Computed values

## rock-salt MgO, Nb at the Mg position (Nb_Mg), μ_tot(q = +1) = 2 μB, μ_tot(q = 0) = 3 μB
HSE06 results
donor level (1+/0) above E_v: 4.66 eV
donor level (1+/0) below E_c: 1.88 eV

## amorphous WO3 network, reaction W-O + HBr → W-Br + H-O of one molecule with one W-O bond, final state, r(W–O) = 1.76 Å before reaction, one bond chosen for a low product energy, attacked WO_5, leaving OW_2, angle to the bond 126°
r2SCAN+rVV10 results
remark: a learned potential made the glass; its cells are open ones, with large voids; the molecule splits at another bond first
d(W–O) between the attacked and leaving atoms: 2.28 Å
distance of the molecule's bromine atom from the attacked tungsten atom: 2.49 Å
distance between the attacking molecule's bromine and the transferring hydrogen: 2.76 Å
separation between the departing oxygen and the hydrogen being transferred: 0.97 Å

## In-Ga-O in the amorphous phase (In:Ga at. ratio 1:2), O atom (bonded to 1 In and 2 Ga; 3.69 Å from the defect) at interstitial H (charge +1; as a hydroxyl; nearest metals Ga at 2.3 Å, Ga at 2.4 Å, In at 2.8 Å, Ga at 3.0 Å and Ga at 3.0 Å)
LAK on r2SCAN geometries results
remark: such values missed their lab check; a learned potential made the glass
¹⁷O QCC (C_Q): 4.99 MHz

## gaseous SH(OMe), name: hydrido(methoxo)sulfur
binary-encounter-Bethe (BEB) theory on G0W0 levels//ωB97X-D3(BJ) results
remark: not checked against measurements
electron-impact total ionization cross section (TICS) at 70 eV: 8.73 Å²
electron-impact total ionization cross section (TICS) at 100 eV: 8.52 Å²
electron-impact total ionization cross section (TICS) at 200 eV: 6.79 Å²
electron-impact total ionization cross section (TICS) at 500 eV: 3.99 Å²
electron-impact total ionization cross section (TICS) at 1000 eV: 2.42 Å²

## Ga-Zn-O in the amorphous phase (Ga:Zn at. ratio 5:1), Ga atom (with a share of the trapped electrons; neighbours O at 1.90, 1.95 and 1.96 Å; nearest metal Ga at 2.57 Å; 1.74 Å from the defect) at an O vacancy holding one H (charge -1; as H on metal; the missing O was bonded to 3 Ga; nearest metals Ga at 1.6 Å, Ga at 1.7 Å, Ga at 2.2 Å, Ga at 3.2 Å and Ga at 3.3 Å)
r2SCAN ΔSCF results
remark: not checked against measurements; a learned potential made the glass; metals trap two of the electrons; without the cell's charged background, about 0.2 eV higher per unit of positive charge
ΔE_B(Ga 2p) with respect to the pristine-film Ga average: -0.47 eV

## zinc-blende GaP in F-43m, complex of Mg at the Ga position and a H interstitial (Mg_Ga–H_i), charge -1, spin 1/2, about Cs symmetry, nucleus: Ga with 4 P at 2.32 to 2.37 Å, 7.76 Å from the atom with the most spin
HSE06 results
remark: this charge is never the stable one; the isotropic part lacks core polarization
smallest-magnitude principal value of the ⁶⁹Ga hyperfine tensor: 124 MHz
⁶⁹Ga A-tensor eigenvalue of intermediate magnitude: 124 MHz
⁶⁹Ga principal hyperfine coupling constant (largest in magnitude): 136 MHz

## transition state for protolytic elimination of HCl from HfCl4 + HN(CH3)2 to form Hf(N(CH3)2)Cl3 in the gas phase, via the spin-singlet route
ωB97X-D3(BJ) results
length of the Hf-Cl bond being cleaved: 3.41 Å
breaking-bond Hf-Cl MBO: 0.15
length of the H-N bond being cleaved: 1.96 Å
breaking-bond H-N MBO: 0.04
interatomic distance R(Hf-N) of the incipient bond: 2.01 Å
Mayer bond index for the forming Hf-N bond: 1.07

## reaction Al(iPr-amd)(C2H5)2* → Al(C2H5)2* + iPr-amd* on Al/Cu-terminated η2-CuAl(001) (axes b < c < a), iPr-amd: N,N'-diisopropylacetamidinate
harmonic transition-state theory on r2SCAN+rVV10//rev-vdW-DF2 results
remark: the same calculation in rev-vdW-DF2 missed its lab check on barriers
log10(k_1/s⁻¹), forward step, T = 200 °C: 13.0
log10(k_1/s⁻¹), forward step, T = 300 °C: 13.1
log10(k_1/s⁻¹), forward step, T = 400 °C: 13.1
log10(k_rev/s⁻¹) at 300 °C, per site at unit coverages: 4.7
log10 of the reactive sticking probability at 300 °C: 0.0

## 4H-SiC, complex of P at the Si position and a vacancy on the C sublattice (P_Si–V_C), Si on h and C on k, m = 0 μB at charge +3, m = 1 μB at charge +2, q = +2 in a metastable configuration
r²SCAN results
remark: the pair isn't bound at some charges; such barriers missed their lab check, and real ones can be far lower
Marcus electron-capture barrier, q = +3: 2.13 eV
ΔE_b for hole capture, q = +2 (classical, from potential energy curves along the configuration coordinate): 0.03 eV
hole capture barrier from Marcus theory (initial charge state +2): 0.03 eV

## nitrogen vacancy (V_N) in the vicinity of the Si3N4/Si(111) interface, within a-Si3N4, 4.5 Å beyond interface 1, first shell of 3 Si
HISS results
remark: one site in one model; the same calculation in HSE06 missed its lab check
effective correlation energy U_eff at charge state 0: -1.00 eV

## gaseous MgCp(SiH3)⁻, doublet, anion of: (cyclopentadienyl)(silyl)magnesium
ωB97X-D3(BJ) results
zero-point energy: 2.889 eV

## shorted FeCAP made of (111)-oriented Pca21 HfO2 and Ru(0001) electrodes, 6 cation planes thick, hcp Ru strained to fit the film, abrupt single-domain model, polarization counted from cubic fluorite, with 1/2 N added for each outermost cation at its top interface, polarized toward the top interface
LDA on r2SCAN+rVV10 geometries results
remark: not checked against measurements
Φ_n(top interface) − Φ_n(stoichiometric top interface): 0.18 eV

## a Ga vacancy near the interface of Al2O3 on As-terminated In0.5Ga0.5As(001), 8.4 Å into the In0.5Ga0.5As from interface 2, the lower As-terminated (001) face of In0.5Ga0.5As against Al2O3, at a site bonded to 4 As
HISS results
remark: one site in one model; the defect moves or rebonds away from this site; the same calculation in HSE06 missed its lab check
effective correlation energy U_eff at charge state -1: -0.29 eV

## gaseous CrO2H(NMe2), name: (dimethylamido)hydridodioxochromium
ωB97X-D3(BJ) results
charge on the Cr atom from Hirshfeld population analysis (HPA): 0.64 e
partial charge per O atom (Hirshfeld): -0.33 e
partial charge (Hirshfeld) of the lone H on central Cr: -0.08 e
Hirshfeld charge of the dimethylamido group: 0.10 e

## SiO2 on Si(001) (model 3), Si dangling bond (backed by three Si, a centre of the Pb family) near the interface, 0.9 Å into the Si from interface 1, total charge 0, reaction: Si-H + H2O → Si-OH + H2
r2SCAN+rVV10 results
remark: one path at one site in one model; not checked against measurements
reverse reaction barrier: 1.78 eV

## near-interface V_O, SiO2 on the polar faces of Al0.25Ga0.75N, 2.6 Å deep in a-SiO2 beyond interface no. 1 (metal-polar Al0.25Ga0.75N(0001)), site bound to 2 Si
HISS results
remark: one site in one model; shallow levels aren't counted
stable charge state at the VBM of Al0.25Ga0.75N: 2 e
q(E_F = E_CBM), Al0.25Ga0.75N: 0.00 e